First-principles data

rev-vdW-DF2 gives the (010) surface of AlGaIn3P5 (Imm2) (4.0 Å thin film) (remark: doubtful: it includes the strain energy of another functional's geometry) a surface formation energy of 0.70 J/m2.

PBE+D3(BJ) gives the (100) surface of Ca2Au2Pb (P4/mbm) (7.8 Å film) (remark: doubtful: it includes the strain energy of another functional's geometry) a surface formation energy of 1.11 J/m2.

PBE gives the (0001) surface of Mg3Cd (P63/mmc) (5.1 Å film) a surface formation energy of 0.57 J/m2.

PBE predicts that the (010) surface of Ge2BiSbTe5 (Cm) (9.1 Å thin film) (remark: doubtful: it includes the strain energy of another functional's geometry) has a surface formation energy of 0.20 J/m2.

PBEsol predicts that the (111) surface of cubic barium difluoride (Fm-3m) (7.2 Å thin film) (remark: doubtful: it includes the strain energy of another functional's geometry) has a surface formation energy of 0.32 J/m2. When it is measured, the surface energy is 0.28 J/m² (single crystal, (111) face, low temperature, cleavage).

r²SCAN predicts that the (010) surface of WHfO4 (Pmmm) (3.4 Å thin film) (remark: doubtful: it includes the strain energy of another functional's geometry) has a surface formation energy of 1.41 J/m2.

PBE gives the (001) surface of VTa2C3 (Immm) (9.2 Å thin film) (remark: doubtful: it includes the strain energy of another functional's geometry) a surface formation energy of 3.39 J/m2.

EAM (force field) predicts that the (11-20) surface of PtAgCu3 (R3m) (5.5 Å film) has a surface formation energy of 1.75 J/m2.

PBE predicts that the (11-20) surface of Al2PAs (R3m) (7.9 Å thin film) has a surface formation energy of 0.77 J/m2.

PBEsol predicts that the (10-11) surface of AlGaO3 (R-3) (16.1 Å thin film) has a surface formation energy of 1.95 J/m2.

MACE-MPA-0 (machine-learned potential) gives the (010) surface of NiPdSi2 (Pmc21) (11.9 Å thin film) a surface formation energy of 1.66 J/m2.

rSCAN gives the (0001) surface of dhcp Al (P63/mmc) (16.2 Å film) a surface formation energy of 0.90 J/m2. Measurements on Al (Fm-3m) find a mean surface energy of 1.08 J/m² (solid at melting point).

PBE predicts that the (100) surface of orthorhombic perovskite sodium magnesium trifluoride (11.0 Å thin film) (remark: doubtful: it includes the strain energy of another functional's geometry) has a surface formation energy of 0.74 J/m2.

LDA gives the (110) surface of chalcopyrite CdGeAs2 (I-42d) (8.4 Å film) (remark: doubtful: it includes the strain energy of another functional's geometry) a surface formation energy of 0.66 J/m2.

LDA predicts that the (010) surface of NiFeB2 (Pmn21) (15.6 Å thin film) (remark: doubtful: it includes the strain energy of another functional's geometry) has a surface formation energy of 3.03 J/m2.

PBEsol gives the (110) surface of Fe2KS3 (Cmcm) (13.3 Å thin film) (remark: doubtful) a surface formation energy of 0.17 J/m2.

PBEsol gives the (010) surface of WMoSi4 (Cmmm) (11.7 Å thin film) a surface formation energy of 2.71 J/m2.

MACE-MPA-0 (machine-learned potential) gives the (11-20) surface of SnSi3C4 (P3m1) (4.8 Å thin film) a surface formation energy of 1.89 J/m2.

PBEsol gives the (11-20) surface of Si3C (R3m) (9.9 Å film) a surface formation energy of 0.98 J/m2.

WC predicts that the (100) surface of MnP-type palladium monosilicide (13.9 Å thin film) (remark: doubtful: it includes the strain energy of another functional's geometry) has a surface formation energy of 1.89 J/m2.

r2SCAN+rVV10 predicts that the (10-10) surface of 1T-palladium ditelluride (10.5 Å thin film) (remark: doubtful: it includes the strain energy of another functional's geometry) has a surface formation energy of 0.54 J/m2.

SevenNet-l3i5 (machine-learned potential) gives the (0001) surface of Mn3Sn (P63/mmc) (4.2 Å film) a surface formation energy of 1.09 J/m2.

optB88-vdW predicts that the (100) surface of SnMg2SiN4 (I-4) (4.7 Å thin film) (remark: doubtful: it includes the strain energy of another functional's geometry) has a surface formation energy of 1.72 J/m2.

r2SCAN+rVV10 gives the (100) surface of PtCoGe2 (Pmn21) (3.6 Å thin film) (remark: doubtful: it includes the strain energy of another functional's geometry) a surface formation energy of 1.46 J/m2.